{"formula": "non-crystalline In-Zn oxide of metal composition In:Zn = 1:2", "case": "In atom (bonded to 6 O; 3.94 Å from the defect) at interstitial H (charge -1; as a hydroxyl; nearest metals Zn at 2.4 Å, Zn at 2.4 Å, In at 2.6 Å, In at 2.7 Å and Zn at 2.7 Å)", "xc": "HSE06 on r2SCAN geometries", "remark": "such values missed their lab check, which had only other elements; a learned potential made the glass; it may ionize in a larger cell; metals trap two of the electrons, and in HSE06 such forms are almost never as stable as charge +1; includes a lasting rearrangement of the glass", "quadrupole coupling constant C_Q of ¹¹⁵In [MHz]": 177}
{"formula": "non-crystalline In-Zn oxide of metal composition In:Zn = 2:1", "case": "In atom (bonded to 5 O; 3.93 Å from the defect) at an O vacancy (charge +2; the missing O was bonded to 3 In and 1 Zn; nearest metals Zn at 2.0 Å, In at 2.4 Å, In at 2.5 Å, In at 2.6 Å and In at 3.3 Å)", "xc": "LAK on r2SCAN geometries", "remark": "such values missed their lab check, which had only other elements; a learned potential made the glass", "quadrupole coupling constant C_Q of ¹¹⁵In [MHz]": 212}
{"formula": "In-Ga-Zn oxide (amorphous, 2:3:1 metal atomic ratio)", "case": "In atom (bonded to 5 O; 3.84 Å from the defect) at interstitial H (charge -1; as H on metal; nearest metals Ga at 1.5 Å, Ga at 2.4 Å, Ga at 2.8 Å, Ga at 3.1 Å and Ga at 3.3 Å)", "xc": "r²SCAN", "remark": "such values missed their lab check, which had only other elements; a learned potential made the glass; usually not the lowest form at this charge; includes a lasting rearrangement of the glass", "quadrupole coupling constant C_Q of ¹¹⁵In [MHz]": 235, "asymmetry parameter η of the electric field gradient tensor": 0.58}
{"formula": "In2O3 in the amorphous phase", "case": "In atom (bonded to 5 O; 2.84 Å from the defect) at interstitial H (charge +1; as a hydroxyl; nearest metals In at 2.4 Å, In at 2.7 Å, In at 2.7 Å, In at 2.8 Å and In at 2.8 Å)", "xc": "HSE06 on r2SCAN geometries", "remark": "such values missed their lab check, which had only other elements; a learned potential made the glass", "quadrupole coupling constant C_Q of ¹¹⁵In [MHz]": 195}
{"formula": "In-Ga-Zn oxide (amorphous, 2:1:3 metal atomic ratio)", "case": "In atom (bonded to 6 O; 3.95 Å from the defect) at an O vacancy holding one H (charge +1; as H on metal; the missing O was bonded to 2 In and 2 Zn; nearest metals Zn at 2.0 Å, In at 2.1 Å, In at 2.4 Å, Zn at 2.5 Å and Zn at 3.5 Å)", "xc": "LAK on r2SCAN geometries", "remark": "such values missed their lab check, which had only other elements; a learned potential made the glass", "quadrupole coupling constant C_Q of ¹¹⁵In [MHz]": 144}
{"formula": "In-Ga-Zn oxide (amorphous, 1:1:2 metal atomic ratio)", "case": "In atom (bonded to 6 O at 2.10 to 2.47 Å), defect-free, melt-quenched sample 7", "xc": "HSE06 on r2SCAN geometries", "remark": "such values missed their lab check, which had only other elements; a learned potential made the glass", "quadrupole coupling constant C_Q of ¹¹⁵In [MHz]": 258}
{"formula": "In-Ga-Zn oxide (amorphous, 4:2:3 metal atomic ratio)", "case": "In atom (bonded to 6 O; 2.52 Å from the defect) at an O vacancy with one H 2.2 Å away (charge -1; as H on metal; the missing O was bonded to 2 In and 2 Ga; the metals nearest to the vacant site are In at 1.5 Å, Zn at 1.7 Å, In at 2.3 Å, Ga at 2.8 Å and Ga at 3.7 Å)", "xc": "r²SCAN", "remark": "such values missed their lab check, which had only other elements; a learned potential made the glass; metals trap two of the electrons, and in HSE06 such forms are almost never as stable as charge +1", "quadrupole coupling constant C_Q of ¹¹⁵In [MHz]": -139, "asymmetry parameter η of the electric field gradient tensor": 0.39}
{"formula": "non-crystalline In-Ga oxide of metal composition In:Ga = 1:2", "case": "In atom (bonded to 6 O; 3.81 Å from the defect) at interstitial H (charge -1; as H on metal; nearest metals Ga at 1.8 Å, In at 2.0 Å, In at 2.7 Å, Ga at 3.2 Å and In at 3.4 Å)", "xc": "LAK on r2SCAN geometries", "remark": "such values missed their lab check, which had only other elements; a learned potential made the glass; usually not the lowest form at this charge", "quadrupole coupling constant C_Q of ¹¹⁵In [MHz]": -92}
{"formula": "non-crystalline In-Ga oxide of metal composition In:Ga = 2:1", "case": "In atom (bonded to 5 O; 3.46 Å from the defect) at interstitial H (charge +1; as a hydroxyl; nearest metals Ga at 2.4 Å, In at 2.6 Å, Ga at 2.9 Å, In at 2.9 Å and In at 3.1 Å)", "xc": "r²SCAN", "remark": "such values missed their lab check, which had only other elements; a learned potential made the glass", "quadrupole coupling constant C_Q of ¹¹⁵In [MHz]": 230, "asymmetry parameter η of the electric field gradient tensor": 0.87}
{"formula": "In-Ga-Zn oxide (amorphous, 3:1:1 metal atomic ratio)", "case": "In atom (bonded to 6 O; 3.47 Å from the defect) at interstitial H (charge -1; as a hydroxyl; nearest metals Zn at 2.5 Å, In at 2.6 Å, In at 2.6 Å, Ga at 2.6 Å and In at 2.9 Å)", "xc": "r²SCAN", "remark": "such values missed their lab check, which had only other elements; a learned potential made the glass; metals trap two of the electrons, and in HSE06 such forms are almost never as stable as charge +1; includes a lasting rearrangement of the glass", "quadrupole coupling constant C_Q of ¹¹⁵In [MHz]": 223, "asymmetry parameter η of the electric field gradient tensor": 0.65}
{"formula": "In-Ga-Zn oxide (amorphous, 4:1:1 metal atomic ratio)", "case": "In atom (with a share of the trapped electrons; neighbours O at 2.13, 2.17, 2.22, 2.32 and 2.41 Å; nearest metal In at 2.89 Å; 2.69 Å from the defect) at interstitial H (charge -1; as a hydroxyl; nearest metals In at 2.6 Å, In at 2.7 Å, In at 2.7 Å, In at 2.7 Å and In at 2.7 Å)", "xc": "HSE06 on r2SCAN geometries", "remark": "such values missed their lab check, which had only other elements; a learned potential made the glass; the structure isn't a minimum in HSE06; it may ionize in a larger cell; metals trap two of the electrons, and in HSE06 such forms are almost never as stable as charge +1", "quadrupole coupling constant C_Q of ¹¹⁵In [MHz]": -152, "asymmetry parameter η of the electric field gradient tensor": 0.70}
{"formula": "non-crystalline In-Zn oxide of metal composition In:Zn = 1:5", "case": "In atom (bonded to 5 O; 2.84 Å from the defect) at an O vacancy holding one H (charge +1; as H on metal; the missing O was bonded to 2 In and 2 Zn; nearest metals Zn at 2.0 Å, In at 2.2 Å, Zn at 2.3 Å, In at 2.4 Å and In at 2.8 Å)", "xc": "r²SCAN", "remark": "such values missed their lab check, which had only other elements; a learned potential made the glass", "quadrupole coupling constant C_Q of ¹¹⁵In [MHz]": 300, "asymmetry parameter η of the electric field gradient tensor": 0.75}
{"formula": "non-crystalline In-Ga oxide of metal composition In:Ga = 1:5", "case": "In atom (bonded to 6 O; 4.00 Å from the defect) at an O vacancy holding one H (charge -1; as H on metal; the missing O was bonded to 3 Ga; nearest metals Ga at 1.6 Å, Ga at 1.8 Å, Ga at 2.5 Å, Ga at 3.4 Å and Ga at 3.6 Å)", "xc": "HSE06 on r2SCAN geometries", "remark": "such values missed their lab check, which had only other elements; a learned potential made the glass; metals trap two of the electrons, and in HSE06 such forms are almost never as stable as charge +1; the sign means little, as η is near 1", "quadrupole coupling constant C_Q of ¹¹⁵In [MHz]": 219}
{"formula": "non-crystalline In-Zn oxide of metal composition In:Zn = 5:1", "case": "In atom (bonded to 5 O; to 6 O without the defect; 3.15 Å from the defect) at an O vacancy (charge +2; the missing O was bonded to 4 In; nearest metals In at 2.1 Å, In at 2.4 Å, In at 2.6 Å, In at 3.1 Å and In at 3.1 Å)", "xc": "r²SCAN", "remark": "such values missed their lab check, which had only other elements; a learned potential made the glass", "quadrupole coupling constant C_Q of ¹¹⁵In [MHz]": 340, "asymmetry parameter η of the electric field gradient tensor": 0.63}
{"formula": "non-crystalline In-Ga oxide of metal composition In:Ga = 1:1", "case": "In atom (neighbours O at 2.05, 2.14, 2.20 and 2.42 Å; H at 1.74 Å; nearest metal Ga at 3.24 Å; 1.74 Å from the defect) at an O vacancy with one H 2.1 Å away (charge -1; as H on metal; the missing O was bonded to 2 In and 1 Ga; the metals nearest to the vacant site are Ga at 1.6 Å, In at 2.0 Å, In at 2.2 Å, In at 3.7 Å and Ga at 3.7 Å)", "xc": "HSE06 on r2SCAN geometries", "remark": "such values missed their lab check, which had only other elements; a learned potential made the glass; it may ionize in a larger cell; metals trap two of the electrons, and in HSE06 such forms are almost never as stable as charge +1", "quadrupole coupling constant C_Q of ¹¹⁵In [MHz]": -451, "asymmetry parameter η of the electric field gradient tensor": 0.27}
{"formula": "In-Ga-Zn oxide (amorphous, 2:1:2 metal atomic ratio)", "case": "In atom (bonded to 4 O; 3.92 Å from the defect) at interstitial H (charge +1; as a hydroxyl; nearest metals Zn at 2.5 Å, In at 2.6 Å, In at 2.7 Å, Zn at 2.9 Å and In at 3.1 Å)", "xc": "LAK on r2SCAN geometries", "remark": "such values missed their lab check, which had only other elements; a learned potential made the glass", "quadrupole coupling constant C_Q of ¹¹⁵In [MHz]": -160}